La_Hf + V_O complex at the (010)-plane 180° domain wall in Pca2₁ orthorhombic HfO2, sign change of the tetragonal order parameter at a locally Pbca wall, polar sheets in register, charge +1 defect at (x, y, z) = (0, 0, 0) and (-0.25, -0.25, 0.25) of the nonpolar parent cell, 3-fold O site, one such defect every 53 Å² of wall | r²SCAN+rVV10 | min. La bond length (most stable DW site) 2.27 Å | La Bader charge at the energetically favored wall site 2.13 e | shortest bond length of La in the energetically favoured domain 2.26 Å | net Bader charge of La in the lower-energy domain 2.11 e